Simulation summary

Calculations on SiSeS (Pm) with r²SCAN+D3(BJ) yield an energy relative to the Pbcm order with 33% unlike pairs of 2.658 meV/atom.